Computed values

DFT-PBEsol run on Fe4Co3Ni (space group Pmmm) finished: V/N = 11.0 Å3/atom
DFT-PBEsol run on La2RuIr3 (space group P63/mmc) finished: V/N = 18.5 Å3/atom
r²SCAN+D4 run on InBi3Te4 (space group I4/mmm) finished: V/N = 32.9 Å3/atom
DFT-r2SCAN run on TaTiFe (space group Imma) finished: V/N = 15.0 Å3/atom
MACE-MPA-0 (machine-learned potential) run on CrRh2 (space group Cmcm) finished: V/N = 13.3 Å3/atom
DFT-r2SCAN run on MgGaAlS3Te (space group P1) finished: V/N = 24.7 Å3/atom
DFT-PBEsol run on Rh2AlGaGe (space group Cm) finished: V/N = 15.4 Å3/atom
PET-OMat-S (machine-learned potential) run on Pt2MgGa2 (space group Cm) finished: V/N = 17.3 Å3/atom
DFT-HSE06 run on lanthanum(III) selenide (La2Se3) (space group P21/m) finished: V/N = 30.4 Å3/atom
DFT-PBEsol run on In6Al2N4As3P (space group Cm) finished: V/N = 21.7 Å3/atom
PET-OMat-S (machine-learned potential) run on CaPdAuAg (space group I-4m2) finished: V/N = 19.2 Å3/atom
WC run on Sr3Ca4 (space group I4/mmm) finished: V/N = 43.3 Å3/atom